formula	theory	remark	smallest bond length between B of the adsorbate and Rh of the surface [Å]	longest B-B bond length in the adsorbate [Å]
cyclic BBB adsorbed on the Rh(111) surface	rev-vdW-DF2	some starts fell apart, so it may be short-lived	2.01	1.86